DFT results

In6P5Sb in Pm, Pb substituting for In (site 6 of 6), 1 in 12 by PBE+D3(BJ) (remark: doubtful: it includes the strain energy of another functional's geometry) → substitution energy 1.31 eV
β-MoB2, substitutional oxygen on the boron site (site 1 of 2), 1 in 16 by GGA-PBE (remark: doubtful: it includes the strain energy of another functional's geometry) → substitution energy 1.22 eV
tetragonal ordered Ge0.5Si2.5N4 in I-4, substitutional carbon on the nitrogen site (next to 1 Ge and 2 Si), 1 in 16 by MACE-MPA-0 (machine-learned potential) → substitution energy 2.34 eV
rhombohedral ordered Ge0.75Si0.25 in R3m, substitutional antimony on the germanium site (next to 4 Ge), 1 in 21 by GGA-PBEsol → substitution energy 0.87 eV
monoclinic Rb3CuO2 in P21/c, substitutional potassium on the rubidium site (site 2 of 3), 1 in 12 by GGA-PBE (remark: doubtful: it includes the strain energy of another functional's geometry) → substitution energy -0.10 eV
corundum-type In2O3 in R-3c, substitutional zirconium on the indium site, 1 in 12 by PET-OMat-S+D3(BJ) (machine-learned potential) → substitution energy -4.34 eV
monoclinic MgZn5O6 in Cm, substitutional copper on the zinc site (site 5 of 5), 1 in 15 by revPBE+D3(BJ) (remark: doubtful: it includes the strain energy of another functional's geometry) → substitution energy 3.02 eV
Sn2GeSiO8 in Cmmm, Sb substituting for Sn, 1 in 4 by GGA-PBEsol → substitution energy 1.77 eV
monoclinic ordered Sn0.25Ge0.75C in Pm, substitutional lithium on the germanium site (site 1 of 3), 1 in 12 by r²SCAN → substitution energy 0.84 eV
orthorhombic ordered Mg0.5Cd0.5Se0.25Te0.75 in Amm2, substitutional bismuth on the selenium site, 1 in 4 by PET-OMat-S (machine-learned potential) → substitution energy 2.29 eV
GeSi2N4 in P21/m, V substituting for Si (site 1 of 2), 1 in 8 by RPBE (remark: doubtful: it includes the strain energy of another functional's geometry) → substitution energy 1.53 eV
B2 RuAl in Pm-3m, Si substituting for Al, 1 in 16 by DFT-LDA → substitution energy -0.57 eV
monoclinic ordered In0.5Ga0.5As0.75Sb0.25 in Pm, substitutional cadmium on the indium site (next to 3 As and 1 Sb), 1 in 8 by PBE+D4 (remark: doubtful) → substitution energy 0.41 eV
cubic ZnTe in F-43m, substitutional selenium on the tellurium site, 1 in 16 by GGA-PBEsol → substitution energy -0.41 eV
Bi2S3, substitutional bromine on the sulfur site (3-fold site) in a sheet, 1 in 18 by GGA-PBEsol (remark: doubtful) → substitution energy -0.14 eV
orthorhombic ordered W0.75Mo0.25Si2 in Pmmm, substitutional aluminum on the silicon site (next to 5 Si and 5 W), 1 in 16 by SevenNet-l3i5 (machine-learned potential) → substitution energy -0.01 eV
trigonal NbSi3C4 in P3m1, substitutional nitrogen on the carbon site (site 2 of 4), 1 in 16 by BLYP (remark: doubtful: it includes the strain energy of another functional's geometry) → substitution energy -1.59 eV
hexagonal InAlO3 in P63/mmc, substitutional fluorine on the oxygen site (4-fold site), 1 in 18 by SevenNet-l3i5 (machine-learned potential) → substitution energy 0.26 eV
2H-WSSe, substitutional bromine on the selenium site, 1 in 8 by DFT-LDA (remark: doubtful: it includes the strain energy of another functional's geometry) → substitution energy 1.10 eV
trigonal ordered AlP0.5As0.5 in P-3m1, substitutional germanium on the aluminum site (site 2 of 5), 1 in 24 by GGA-PBE → substitution energy 1.34 eV
MnP-type NiSi in Pnma, Ge substituting for Si, 1 in 16 by MACE-MPA-0 (machine-learned potential) → substitution energy 0.45 eV
tetragonal TaMoN in P4/nmm, substitutional carbon on the nitrogen site, 1 in 8 by DFT-LDA (remark: doubtful: it includes the strain energy of another functional's geometry) → substitution energy 2.10 eV
GeSi7 in R3m, P substituting for Ge, 1 in 4 by GGA-PBEsol (remark: doubtful: it includes the strain energy of another functional's geometry) → substitution energy 0.07 eV
rhombohedral Y3InN4 in R-3m, substitutional cadmium on the yttrium site (site 1 of 2), 1 in 12 by DFT-LDA (remark: doubtful: it includes the strain energy of another functional's geometry) → substitution energy 5.71 eV
orthorhombic CoNi2Si6 in Immm, substitutional arsenic on the silicon site (next to 2 Co and 2 Ni), 1 in 24 by AM05 (remark: doubtful: it includes the strain energy of another functional's geometry) → substitution energy 1.18 eV
B2 SiCo, substitutional platinum on the cobalt site, 1 in 16 by GGA-PBE → substitution energy 1.13 eV
HfSnO4 in Pmn21, Pb substituting for Sn, 1 in 4 by DFT-LDA → substitution energy 2.72 eV
HfZr2S5Se in P3m1, Br substituting for Se, 1 in 4 by PBE+D3(BJ) → substitution energy -0.53 eV
rhombohedral TiZrCN in R3m, substitutional phosphorus on the carbon site, 1 in 7 by r²SCAN → substitution energy 1.13 eV
monoclinic Ag5HgSn2 in Pm, substitutional arsenic on the tin site (site 1 of 2), 1 in 8 by r²SCAN → substitution energy 0.33 eV
triclinic ordered Cd0.5Zn0.5Se0.5Te0.5 in P1, substitutional gallium on the zinc site (next to 1 Se and 3 Te), 1 in 6 by r2SCAN+D3(BJ)-ATM+SOC (remark: doubtful: it includes the strain energy of another functional's geometry) → substitution energy 1.16 eV
rhombohedral Hf4WC5 in R-3m, substitutional tantalum on the hafnium site (site 1 of 2), 1 in 12 by GGA-PBE (remark: doubtful: it includes the strain energy of another functional's geometry) → substitution energy 0.68 eV